WC gives rock salt silver fluoride (Fm-3m) (+2.25% biaxial strain parallel to (001), zero out-of-plane strain) a mean Fermi velocity of 2.046 10⁵ m/s.
PBE+D3 predicts that LaBi3 (Pm-3m) (remark: doubtful) has a mean Fermi velocity of 8.424 10⁵ m/s.
DFT-PBEsol predicts that Pt2CuAl (P4/mmm) (+3.6% uniaxial strain along [001], other dimensions held) (remark: doubtful) has a mean Fermi velocity of 5.396 10⁵ m/s.
MS2 gives GaSrSi2 (P4/mmm) (under 0.5 GPa) (remark: doubtful) a mean Fermi velocity of 6.401 10⁵ m/s.
DFT-PBE gives silver (Fm-3m) a mean Fermi velocity of 13.92 10⁵ m/s, a shear modulus (Hill average) of 27.98 GPa, a Young's modulus (Hill average) of 76.31 GPa, an elastic constant C11 of 113.2 GPa, an elastic constant C12 of 83.08 GPa and an elastic constant C44 of 42.37 GPa. Measurements on Ag (Fm-3m) find a shear modulus of 30.3 GPa (fcc), a Young's modulus of 79 GPa (fcc), a C11 of 124 GPa (fcc, 298 K), a C12 of 93.4 GPa (fcc, 298 K) and a C44 of 46 GPa (single crystal, 300 K).
SCAN gives gallium antimonide (P4/mmm) (remark: doubtful) a mean Fermi velocity of 8.848 10⁵ m/s.
DFT-PBE gives TiN (P63/mmc) (on the lattice of ZrN) (remark: doubtful) a mean Fermi velocity of 2.844 10⁵ m/s.
SCAN gives MoHfN2 (P-3m1) (remark: doubtful) a mean Fermi velocity of 3.642 10⁵ m/s.
DFT-PBE predicts that CsCl-type MgRh has a mean Fermi velocity of 5.790 10⁵ m/s, a Drude plasma energy (mean over directions) of 6.770 eV and a resistivity times mean free path, ρλ (mean over directions) of 7.951 10⁻¹⁶ Ω m².
DFT-PBEsol predicts that Cu2AgAu (P4/mmm) (remark: doubtful) has a mean Fermi velocity of 8.699 10⁵ m/s.
vdW-DF-cx predicts that HfN (P63/mmc) (remark: doubtful: the k-mesh, or the interpolation on it, may be too coarse) has a mean Fermi velocity of 4.875 10⁵ m/s.
DFT (LDA) gives 1T-TiSe2 (P-3m1) (-1% biaxial strain in the (0001) plane) a mean Fermi velocity of 4.687 10⁵ m/s, an energy relative to the unstrained cell of 2.280 meV/atom and a mean in-plane stress, positive in tension of -1.490 GPa.
DFT-r2SCAN gives cadmium (Fm-3m) (remark: doubtful) a mean Fermi velocity of 15.04 10⁵ m/s.
DFT-PBE gives NiCoVSi (I-4m2) (under 16 GPa) a mean Fermi velocity of 1.976 10⁵ m/s.
DFT-PBEsol gives layered TiLiO2 (keeping the LiCrO2 lattice) (remark: doubtful) a mean Fermi velocity of 3.970 10⁵ m/s.
optB88-vdW gives In2NAs (R3m) (-1.5% biaxial strain in the (11-20) plane) (remark: doubtful) a mean Fermi velocity of 3.622 10⁵ m/s.